DFT results

We ran r2SCAN+rVV10//rev-vdW-DF2 on CFC(O)O adsorbed on Rh(211) (remark: the same calculation in rev-vdW-DF2 missed its lab check; the slab's lower magnetic state isn't used) and found that its reaction energy of formation from gaseous H$_2$O, CH$_4$, HF and H$_2$ is 3.37 eV.
When N_O in amorphous In-Ga-Zn-O (In:Ga:Zn = 1:4:1) (relative to half a molecule each of N$_2$ and O$_2$, electron chemical potential at the CBM, O site with original nearest neighbours Ga at 1.81, 1.87 Å and Zn at 1.94 Å) is calculated with HISS (remark: a learned potential made the glass; not checked against measurements, and a related check on crystals missed; a single hole may be bound too weakly; one site in one model), the energy of formation for charge state 0 is 4.78 eV.
We ran RPBE//rev-vdW-DF2 on SiClCH3 adsorbed on Si-terminated CoSi2(111) (remark: the same calculation in rev-vdW-DF2 missed its lab check) and found that its reaction energy of formation from gaseous CH$_4$, SiH$_4$, HCl and H$_2$ is -0.73 eV.
When cyclo[CH2CH2CHCHCH] adsorbed on Sc/Si-terminated ScSi(010) (axes c < a < b) is calculated with r2SCAN+rVV10//rev-vdW-DF2 (remark: the same calculation in rev-vdW-DF2 missed its lab check), the E$_{form}$ using CH$_4$ gas and H$_2$ gas as references is 4.69 eV.